Cu$_{2}$CoBr$_{4}$ (101) [I-42m, no. 121], 4.9-Å-thick slab by r2SCAN+rVV10 => ionisation energy 5.64 eV